DFT results

compound & space group & case & method & remark & result \\
\hline
HCO on Al/Rh-terminated RhAl(110) & - & - & optB88-vdW//rev-vdW-DF2 & the same calculation in rev-vdW-DF2 missed its lab check & formation energy taking CH$_{4}$(g), H$_{2}$O(g) and H$_{2}$(g) as reference states 1.30 eV \\
Ir & Fm-3m & free-standing 0.77 nm thick (100) film, 4 atomic layers, 300 K, current along [011] & PBEsol on rescaled r2SCAN geometries & not checked against measurements & conductance per unit width in the ballistic limit (Fermi energy shifted by -0.2 eV) 20.3 G₀/nm; conductance per unit width in the ballistic limit (Fermi energy shifted by -0.1 eV) 22.5 G₀/nm; conductance per unit width in the ballistic limit (Fermi energy shifted by +0.1 eV) 20.7 G₀/nm; conductance per unit width in the ballistic limit (Fermi energy shifted by +0.2 eV) 17.7 G₀/nm \\
amorphous SiO$_{2}$ with an amorphous Al$_{2}$O$_{3}$ overlayer & - & mean line of the regular Si atoms inside the amorphous SiO2 in a stack & PBEsol ΔSCF on HSE06 geometries & one small model of the interface & Si 2p binding energy relative to the valence band maximum of amorphous Al$_{2}$O$_{3}$, calibrated to one measured peak 101.13 eV \\
reaction Cr(PF$_{3}$)$_{3}$⁺(g) → Cr(PF$_{3}$)$_{2}$⁺(g) + PF$_{3}$(g) & - & - & ωB97M-V//ωB97X-D3(BJ) & not checked against measurements & ΔE$_{diss}$(0 K) 0.59 eV \\
CH$_{3}$CHCH⁺ (rearranged) + H + 2e⁻ channel in the electron ionization of gas-phase C$_{3}$H$_{6}$ & - & parent molecule: propene & CCSD(T)//ωB97X-D3(BJ) & - & thermodynamic threshold (T = 0 K) 12.13 eV \\
gas-phase dissociation Al(vinyl)Cl → AlCl + C2H3 & - & - & r2SCAN-D4//ωB97X-D3(BJ) & not checked against measurements & bond cleavage energy at 0 K 1.91 eV \\
rutile germanium dioxide & P4$_{2}$/mnm, tetragonal & substitutional In on the Ge site, charge state -1, free-carrier scattering neglected, directionally averaged & r2SCAN + T-matrix and Boltzmann transport & this method missed its lab check on dopants that give free carriers; the defect's scattering is probably a little low & lattice heat conductivity for 1 × 10¹⁷ defects per cubic centimetre at 300 K 53.5 W/mK; 300 K lattice thermal conductivity at a defect density of 1E18 cm-3 53.3 W/mK; lattice thermal conductivity (LTC) with 1 × 10^19 defects/cm^3 at T = 300 K 51.5 W/mK; lattice thermal conductivity κ$_{L}$ (300 K, 1e20 defects/cm³) 41.8 W/mK; lattice thermal conductivity (LTC) with 1 × 10^21 defects/cm^3 at T = 300 K 22.3 W/mK \\
initially bare diamond(100), with symmetric dimers (2×1), after adsorbing 23.7 O per nm² & - & removal of one surface atom as CO(g), 1.01 nm² cell & RPBE//r2SCAN+rVV10 & not checked against measurements; a rebuilt layer, which a real surface needn't reach; an upper bound; r2SCAN+rVV10's magnetism here may be an artefact & minimum removal energy over the sites sampled, any ligands coming from the surface 1.57 eV \\
gaseous CuCl(PMe3) & - & name: chloro(trimethylphosphine)copper & PBE0-D3(BJ)//ωB97X-D3(BJ) & not checked against measurements; the ion is at best metastable; a dipole-bound anion wouldn't show in this basis & adiabatic electron affinity (AEA) -0.50 eV \\
a 5-layer stack of MoS2 in AbA BcB CaC AbA BcB stacking & - & sites lettered from the bottom, anions in capitals & LDA & not checked against measurements & fixed lattice constant (a = a$_{monolayer}$) 3.120 Å; electrostatic potential of the top vacuum region relative to the bottom one -333.2 mV; out-of-plane 2D polarization (positive upward) -2.950 pC/m \\
gas-phase reaction e + IrBr$_{4}$ → IrBr$_{3}$ + Br⁺ + 2e & - & - & B2GP-PLYP-D3(BJ)//ωB97X-D3(BJ) & not checked against measurements; a ground state's spin is unsure & thermodynamic threshold (T = 0 K) 13.70 eV \\
MoCl$_{3}$Br⁻ + Cl dissociation channel of electron attachment to an isolated MoCl$_{4}$Br molecule & - & - & r2SCAN-D4//ωB97X-D3(BJ) & not checked against measurements & thermodynamic threshold (T = 0 K) -0.47 eV \\
amorphous Al2O3 with 7.2 OH per nm² & - & reaction O-H* + MoCl5 → O-MoCl4* + HCl at a full inhibitor layer of 1,2,4-triazole (bound by triazole + OH* → C2H2N3* + H2O; 2.7 per nm²), less one molecule per cell,, 1.11 nm² cell & HSE06-D3(BJ)//r2SCAN+rVV10 & not checked against measurements; one patch of a glass that a learned potential made; the slab has a lower form & transition-state energy relative to the separated reactants -1.34 eV; activation energy E$_{a}$ referenced to the adsorbed state 0.55 eV; change in transition-state energy on inhibition, inhibited minus uninhibited, most favourable site on each surface 0.10 eV; ΔE$_{rxn}$ (separated reactants → adsorbed products) -2.43 eV; E(separated products) − E(separated reactants) -1.91 eV \\
Mo(CH$_{3}$C(O)CHC(CH$_{2}$)O)* on Mo(321) & - & - & rev-vdW-DF2 & - & q$_{Bader}$(ads) -1.64 e; Δφ on adsorption at 1.11 nm² per adsorbate -0.15 eV; wavenumber of the stiffest harmonic adsorbate mode 3027 1/cm \\
W (110), bare & - & reaction HfCl4 → HfCl3* + Cl* at a full inhibitor layer of (dimethylamino)dimethyl(octyl)silane (bound by SiMe2(nOct)(NMe2) → SiC11H26N* + CH3*; 1.3 per nm²), 1.48 nm² supercell, gas pressure 10 Pa & transition-state theory on r2SCAN+rVV10 & not checked against measurements; from a constrained structure, not a true saddle; the top may be a constrained point on the way into the layer; with estimated vibrations & Arrhenius activation energy of the reaction from the adsorbed state at 250 °C 0.59 eV; log10(A / s⁻¹) for the reaction from the adsorbed state at 250 °C 12.1; base-10 logarithm of the unimolecular rate constant from the adsorbed state in s⁻¹ at 250 °C 6.4; log10 of the backward rate constant (s⁻¹) at 250 °C -2.0; log10 of the one-way (forward) rate per site in s⁻¹ at 250 °C, with no reverse reaction -1.9 \\
gas-phase reaction CHBr3 → CHBr2 + Br & - & - & a collision-limit estimate on CCSD(T)//PBE0-D3(BJ) & not checked against measurements & upper-bound log10 k(p→∞) at 200 °C, with k in s⁻¹ -10.0; upper-bound log10 k(p→∞) at 300 °C, with k in s⁻¹ -5.2; upper-bound log10 k(p→∞) at 400 °C, with k in s⁻¹ -1.8 \\
N dangling bond (backed by three Ga) near the interface of HfO$_{2}$ on GaN(0001) & - & 1.1 Å into the GaN from interface 2, the N face, (000-1), of GaN against HfO2, total charge 0, reaction: N• + H2 → N-H + H & HSE06 & one path at one site in one model; the released atom ends up bonded, not free; may include a change elsewhere in the stack; not checked against measurements & reverse activation energy 1.38 eV \\
a-In-Ga-O (In:Ga = 3:1) containing an H_i defect & - & 180-atom cell, configuration 4, Fermi energy at the conduction band edge, ½H$_{2}$ reference & HSE06 & a learned potential made the glass; the activation energy is too high, to judge by measurements & E$_{f}$ + E$_{m}$ (lowest formation energy, long-range migration barrier), q = +1 -0.05 eV \\
gaseous CH2C≡CH & - & name: propargyl radical & binary-encounter-Bethe (BEB) theory on Hartree-Fock orbitals with an ωB97M-V threshold & not checked against measurements & total electron impact ionisation cross-section at 10 eV 0.134 Å²; total electron impact ionisation cross-section at 12 eV 0.476 Å²; total electron impact ionisation cross-section at 15 eV 1.26 Å²; total electron impact ionisation cross-section at 20 eV 2.55 Å²; total electron impact ionisation cross-section at 30 eV 4.60 Å²; total electron impact ionisation cross-section at 50 eV 6.31 Å² \\
amorphous In-Ga-Zn-O (In:Ga:Zn = 1:1:4) & - & O atom (bonded to 1 In, 1 Ga and 2 Zn; 3.96 Å from the defect) at interstitial H (charge +1; as a hydroxyl; nearest metals Zn at 2.5 Å, Zn at 2.5 Å, In at 2.6 Å, Zn at 2.7 Å and In at 2.7 Å) & r2SCAN & such values missed their lab check; a learned potential made the glass; includes a lasting rearrangement of the glass & oxygen-17 quadrupolar coupling C_Q 3.74 MHz; η (EFG) 0.46 \\
low-density amorphous InGaZnO$_{4}$ (5.24 g/cm³) & - & O atom (bonded to 1 In, 1 Ga and 1 Zn; 3.22 Å from the defect) at interstitial H (charge -1; as H on metal; nearest metals In at 1.8 Å, In at 2.8 Å, Ga at 3.0 Å, Zn at 3.2 Å and In at 3.3 Å) & r2SCAN & such values missed their lab check; a learned potential made the glass; usually not the lowest form at this charge; includes a lasting rearrangement of the glass & oxygen-17 quadrupolar coupling C_Q 5.61 MHz; η (EFG) 0.10 \\
the aqueous oxidation of the Si-H bond of Si(OSiH3)(SiH3)2-H (a cluster model of silicon's native oxide) by HO2⁻ & - & 3 further explicit waters, etchant at 1 mol/L, multistep oxidation & LC-ωPBE-D3(BJ)/SMD//B3LYP-D4 & this method missed its lab check & Gibbs energy of activation at 25 °C taken as the largest increase from the reactants or any preceding minimum 80.8 kJ/mol; log10 of the pseudo-first-order Eyring rate constant per bond in s⁻¹ at 25 °C and 1 mol/L etchant -1.4 \\
gaseous SnCl2 & - & - & ωB97X-D3(BJ) & - & dipole moment μ 3.31 D \\
reaction Ni(tmeda)Cl2(g) + 5/4 Si2H6(g) → NiSi2(s) + tmeda(g) + 1/2 SiCl4(g) + 15/4 H2(g) & - & tmeda: tetramethylethylenediamine & RPBE//rev-vdW-DF2 & this method missed its lab check, putting depositions too far uphill & electronic contribution to the reaction energy -2.16 eV; Gibbs reaction energy at 200 °C, all gases at 1 bar each -4.00 eV; Gibbs reaction energy at 300 °C, all gases at 1 bar each -4.33 eV; Gibbs reaction energy at 400 °C, all gases at 1 bar each -4.67 eV \\